{"compound": "electron-impact dissociative attachment of AlF₂I gas forming AlF₂ and I⁻", "method": "CCSD(T)//ωB97X-D3(BJ)", "remark": "not checked against measurements", "thermochemical reaction threshold ΔE(0 K) [eV]": 0.51}